In8Sn2O15 (C2/c), (10-2) surface | r²SCAN | γ_surf 0.78 J m⁻²
GeB39As37Te (P3, No. 143), (10-10) facet | r²SCAN (remark: may be polar) | γ_surf 1.62 J m⁻²
LiMg2SbP (Cmcm, No. 63), (1 1 1) facet | LDA | γ_surf 0.59 J m⁻²
TiGeCl6 (R3, No. 146), (2-1-16) facet | r2SCAN+rVV10 | γ_surf 0.21 J m⁻²
Re4Os4Ge3Si10 (C2/c, No. 15), (1 0 1) facet | r²SCAN (remark: may be polar) | γ_surf 2.23 J m⁻²
TlCuHfS3 (P2_1/m, No. 11), (1 0 0) facet | r²SCAN | γ_surf 0.18 J m⁻²
GeSi3C4 (Pmc21), (110) surface | r²SCAN | γ_surf 2.63 J m⁻²
Mg2Cu6Si3 (Ibam, No. 72), (0 1 0) facet | r²SCAN (remark: perhaps lowered by a distortion) | γ_surf 0.77 J m⁻²
CoRu2B (Pnma, No. 62), (1 0 1) facet | r²SCAN | γ_surf 2.56 J m⁻²
Rb4Hf4Ge3O16 (P-4, No. 81), (1 1 1) facet | r²SCAN (remark: may be polar) | γ_surf 0.81 J m⁻²
ZnBeSi2N4 (I-4, No. 82), (1 1 2) facet | r²SCAN (remark: may be polar) | γ_surf 3.01 J m⁻²
CuGaSi2P4 (I-4, No. 82), (0 0 1) facet | r²SCAN (remark: may be polar) | γ_surf 1.23 J m⁻²
FeAl3N4 (P-43m), (110) surface | r²SCAN | γ_surf 2.22 J m⁻²
ordered ZnI0.5Br2.5 (C2, No. 5), (1 1 -1) facet | r²SCAN | γ_surf 0.15 J m⁻²
ordered InAs0.5P0.5 (P-4m2, No. 115), (1 0 0) facet | r2SCAN+rVV10 | γ_surf 0.76 J m⁻²
ZnBe3Te4 (P-43m), (310) surface | r²SCAN (remark: perhaps lowered by a distortion) | γ_surf 0.60 J m⁻²
PtSnO4 (P2/c, No. 13), (1 0 0) facet | r²SCAN | γ_surf 1.79 J m⁻²
Au3Hg (Pm-3m, No. 221), (1 1 1) facet | r²SCAN | γ_surf 0.67 J m⁻²
Ta2W3Si10 (C2/m, No. 12), (0 4 1) facet | r²SCAN | γ_surf 1.94 J m⁻²
Cu2GaO4 (R-3m, No. 166), (10-11) facet | r²SCAN | γ_surf 0.55 J m⁻²
Nb2CoB2 (P4/mbm, No. 127), (1 1 0) facet | r²SCAN | γ_surf 3.24 J m⁻²
Ca2Cu3Zn8Al6 (R-3m, No. 166), (0001) facet | r²SCAN | γ_surf 1.05 J m⁻²
SmNiBN (P4/nmm), (110) surface, no spin | r²SCAN | γ_surf 1.50 J m⁻²
MnCo (Pm-3m, No. 221), (1 0 0) facet | r²SCAN | γ_surf 2.32 J m⁻²
Hf5BN4 (I4/m, No. 87), (1 1 0) facet | r²SCAN | γ_surf 2.14 J m⁻²
Ca2BiMnTe4 (Imma), (101) surface | r²SCAN | γ_surf 0.29 J m⁻²
MgAlSiP3 (C222_1, No. 20), (3 0 1) facet | r²SCAN | γ_surf 0.98 J m⁻²
Ti2PoO6 (P-1), (110) surface | r²SCAN | γ_surf 0.67 J m⁻²
La4Al2O9 (P2_1/c, No. 14), (1 1 -1) facet | r²SCAN | γ_surf 1.10 J m⁻²
Mg2Au (P4/nmm, No. 129), (1 0 2) facet | r²SCAN | γ_surf 0.77 J m⁻²
Sc4TiTaMo4C10 (R3m, No. 160), (10-17) facet | r²SCAN | γ_surf 2.33 J m⁻²
HgCdAs2P2 (P4_1, No. 76), (1 1 2) facet | r²SCAN (remark: may be polar) | γ_surf 0.51 J m⁻²